Calculations on SrAg4In6 [P-6m2] with DFT-r2SCAN yield an absorptive part of the interband relative permittivity at 3 eV of 8.2 and an absorptive part of the interband relative permittivity at 5 eV of 2.2.
With DFT-r2SCAN, we obtain for cubic Ga4Ni8Sc3 [#225] an absorptive part of the interband relative permittivity at 3 eV of 12 and an absorptive part of the interband relative permittivity at 5 eV of 7.0.